{"compound": "3R-indium(II) selenide", "system": "F substituting for Se (F_Se), 3a site, CN = 3 (In), d_avg = 2.65 Å", "method": "DD-RSH-CAM", "nearest-neighbor F-In distance (charge state +1) [Å]": 2.34, "F off-site displacement, q = +1 [Å]": 0.92, "nearest-neighbor F-In distance (charge state -1) [Å]": 2.04, "F off-site displacement, q = -1 [Å]": 1.00}
{"compound": "bixbyite diindium trioxide", "space_group": "Ia3̄, No. 206", "system": "F substituting for O (F_O)", "method": "DD-RSH-CAM", "nearest-neighbor F-In distance (charge state +1) [Å]": 2.23, "F off-site displacement, q = +1 [Å]": 0.10}